With r2SCAN, we obtain for YCd3P3 (yttrium cadmium phosphide) [P63/mmc] an electron effective mass of 0.66 m_e.